First-principles data

Calculations on CuAuIn2Te4 in #121 (evaluated at temperature T = 300 K) with r²SCAN+rVV10 yield a lattice thermal conductivity within one 100 nm grain (a) of 0.75 W/(m K), a lattice thermal conductivity within one 100 nm grain (b) of 0.75 W/(m K) and a lattice thermal conductivity within one 100 nm grain (c) of 0.57 W/(m K).

With DFT-r2SCAN, we obtain for Ge3As4 in #215 a mean longitudinal polar phonon of 29 meV.